First-principles data

r2SCAN+rVV10 predicts that K₄SeI₂ (Cmce) has an energy of formation of -1.42 eV per atom.